Computed values

## RbTaH6 in Pmmm, orthorhombic, at 2.5 GPa
optB88-vdW results
volume: 11.1 Å^3/atom